Computed values

| formula | space group | functional | calculated band gap [eV] |
|---|---|---|---|
| ClF₃PdRb₂ | P1, triclinic | HSE06 | 3.92 |
| BeF₃Tl | P2₁/m, monoclinic | HSE06 | 4.86 |
| Pb2HfTiO6 | Pmm2 | HSE06 | 3.43 |
| O₇Se₂Tl₄ | Cm, monoclinic | r²SCAN+rVV10 | 2.98 |